{"formula": "tetragonal NiCuGa4", "sg": "I4/mcm", "xc": "DFT (r2SCAN)", "reflectance (450 nm) [%]": 61, "reflectance (550 nm) [%]": 56, "reflectance (633 nm) [%]": 61, "reflectance (650 nm) [%]": 63}
{"formula": "trigonal MgNi2Ga2", "sg": "P-3m1", "xc": "DFT (r2SCAN)", "reflectance (450 nm) [%]": 45, "reflectance (550 nm) [%]": 35, "reflectance (633 nm) [%]": 47, "reflectance (650 nm) [%]": 50}
{"formula": "SrCu2AgSb2", "sg": "P-3m1", "xc": "DFT (r2SCAN)", "reflectance (450 nm) [%]": 44, "reflectance (550 nm) [%]": 40, "reflectance (633 nm) [%]": 33, "reflectance (650 nm) [%]": 32}
{"formula": "monoclinic Y5ZrBi6", "sg": "C2/m", "xc": "r2SCAN+rVV10", "reflectance (450 nm) [%]": 43, "reflectance (550 nm) [%]": 43, "reflectance (633 nm) [%]": 44, "reflectance (650 nm) [%]": 44}